Computed values

| Compound | Case | Method | Remark | log₁₀ of uptake rate on TiN(100) over SiO2 (lower limit, 150 °C) | log₁₀ of uptake rate on TiN(100) over SiO2 (lower limit, 250 °C) | Upper-bound log10 uptake-rate ratio TiN(100)/SiO2 at 150 °C | Upper-bound log10 uptake-rate ratio TiN(100)/SiO2 at 250 °C |
|---|---|---|---|---|---|---|---|
| TiN(100) (bare) versus OH-terminated a-SiO2 at 4.1 per nm² | initial uptake of tricarbonyl(trimethylenemethane)ruthenium after the inhibitor (dimethylamino)trimethylsilane (100 Pa; a full layer wherever it stays), precursor partial pressure 10 Pa | transition-state theory on r²SCAN+rVV10 (no better than guessing on published processes) | this method missed its lab check on sticking probabilities; first steps on ideal surfaces, not a film's selectivity; one patch of a glass that a learned potential made; the limits are for a further step that takes 1 s or no time; the reference surface relaxed to a lower form; the slab has a lower form; this approach missed its lab check on selectivity; uptake on SiO2 is rough | 33.4 | 24.9 | 37.0 | 33.4 |